DFT results

wurtzite GaN with Ca on 8.33% of the cation sites and Ti on 8.33% of the cation sites ((0001) film at -2% biaxial strain, one quasi-random Ga40Ca4Ti4N48 cell, single domain) was studied in DFT (PBEsol) (remark: not checked against measurements), where its elastic constant C11 equals 311 GPa, its elastic constant C12 equals 148 GPa, its elastic constant C13 equals 110 GPa, its elastic constant C33 equals 322 GPa and its elastic constant C44 equals 69 GPa.

Within r2SCAN meta-GGA, wurtzite AlN with In on 33.3% of the cation sites ((0001) film at -1% biaxial strain, one quasi-random Al32In16N48 cell, single domain) (remark: not checked against measurements) is found to have an elastic constant C11 of 340 GPa, an elastic constant C12 of 139 GPa, an elastic constant C13 of 105 GPa, an elastic constant C33 of 354 GPa and an elastic constant C44 of 87 GPa.